With r2SCAN, we obtain for a F dopant on a C site next to an O interstitial defect (F_C–O_i) in 4H-SiC (#186) (4H polytype, charge 0, Cs symmetry, atom: the defect's F, with 2 Si and 1 O as neighbours) a single-atom (Einstein) wavenumber (stiffest axis, with all other atoms held) of 434 cm-1, a single-atom (Einstein) wavenumber (middle axis, with all other atoms held) of 424 cm-1 and a single-atom (Einstein) wavenumber (softest axis, with all other atoms held) of 295 cm-1.